DFT results

We ran r²SCAN on TiNb6Rh2 (C2/m) and found that its elastic modulus c44 is 61.9 GPa, its elastic modulus c55 is 76.9 GPa, its elastic modulus c66 is 56.3 GPa, its elastic modulus c15 is 14.0 GPa, its elastic modulus c25 is 4.8 GPa and its elastic modulus c35 is -5.3 GPa.

We ran r2SCAN+rVV10 on As₂SeS₂ (P2₁/c, #14) and found that its ratio of bulk to shear moduli (K/G) is 1.28, its speed of sound (longitudinal) is 3.16 km s⁻¹, its transverse sound velocity is 1.96 km s⁻¹, its average speed of sound is 2.16 km s⁻¹, its T_Debye is 222 K and its minimum lattice thermal conductivity is 0.47 W/m·K.

We ran r2SCAN+rVV10 on K2CdPo2 (Ibam) and found that its electric field gradient (EFG) Vzz at polonium nuclei is -53.1 ×10²¹ V/m² and its EFG asymmetry (Po) is 0.22.

When C₂₈H₂₄Cu₂N₆O₁₂ (P1̄, #2) is calculated with r2SCAN+rVV10, the m*_DOS (electrons) is 19 m0, the effective conduction band density of states (300 K) is 2e+21 cm^-3, the energy separation to the next conduction band of the same spin is 0.44 eV, the effective mass of holes is 16 m0, the effective hole mass for density of states calculations is 8.0 m0 and the valence band effective density of states Nv at 300 K is 5.7e+20 cm^-3.